DFT results

crystal  case  functional  remark  result
isolated neutral Ar–Re atom pair  lowest state found, E(AB) − E(A) − E(B)  scalar-relativistic LDA  not checked against measurements; lacks spin-orbit coupling, which matters here  two-body interaction energy at 2.8 Å separation 0.121 eV; two-body interaction energy at 3 Å separation 0.026 eV; two-body interaction energy at 3.25 Å separation -0.032 eV; two-body interaction energy at 3.5 Å separation -0.051 eV
a-InGaZnO₄  O atom (bonded to 2 Ga and 1 Zn at 1.86 to 2.05 Å), quenched structure 1, no defects  HSE06 on r²SCAN geometries  such values missed their lab check; a learned potential made the glass  C_Q(¹⁷O) 5.45 MHz